r2SCAN meta-GGA run on N2NpO2Sr2 (space group I4/mmm, No. 139) finished: energy separation to the next valence band of the same spin = 0.37 eV